First-principles data

formula & symmetry & method & magnetization M [μB per atom] \\
\hline
In$_3$Ga$_3$TeSe$_5$Cl$_6$ & P1 & HSE06 & 0.00 \\
RbZnCl3 & Pnma & r2SCAN+rVV10 & 0.00 \\
InGa3As4 & I-42m & r2SCAN+rVV10 & 0.00 \\
CaGa2As2 & R-3m & r2SCAN+rVV10 & 0.00 \\